DFT results

HSE06 ΔSCF on r2SCAN+rVV10 geometries gives a surface Hf atom (bonded to 6 O, and to N of the adsorbate; 1.5 Å below the adsorbate-free surface's top heavy atom; one of 2 alike) beside intact adsorbed W(NtBu)2(NMe2)2 on hydroxylated (-111) surface of monoclinic HfO2 with 2.3 terminal and 2.3 bridging OH groups per nm² (0.57 nm⁻² coverage) (remark: its lab check passed, but had no case like this; its calibration, in a metal, may not carry over; at best metastable, as a reacted form is lower; less sure for a transition metal in a compound) a core-level Hf 4f7/2 binding energy (from the vacuum level of the adsorbate-free surface, calibrated to one measured line) of 21.25 eV.